Calculated properties

Formula; Method; Remark; Hopping barrier along the easiest diffusion direction [eV]
a single S adatom on Al(111); RPBE; the same calculation in r2SCAN+rVV10 missed its lab check on barriers; 0.461